First-principles data

With r2SCAN+rVV10 + harmonic transition-state theory on rescaled rev-vdW-DF2 geometries and vibrations, we obtain for inward diffusion of H at the stepped Ir(211) surface (1.4 H atoms/nm², from its most stable site up to 2.15 Å deep to that 2.15 to 4.3 Å deep, no tunneling) a log₁₀ k (T = 200 °C, k in s⁻¹) of 6.3, a log₁₀ k (T = 300 °C, k in s⁻¹) of 7.5 and a log₁₀ k (T = 400 °C, k in s⁻¹) of 8.3.